| crystal | method | Voigt–Reuss–Hill shear modulus [GPa] | Hill-averaged Young's modulus [GPa] | single-crystal elastic constant C11 [GPa] | single-crystal elastic constant C12 [GPa] | single-crystal elastic constant C13 [GPa] |
|---|---|---|---|---|---|---|
| delafossite CuInO2 | PBEsol | 37.23 | 102.4 | 180.0 | 78.66 | 111.0 |